Calculated properties

Q: What does HSE06+D3(BJ) give for Pt2SSe3 [Cm]?
A: The volume per atom is 18.6 A^3/atom.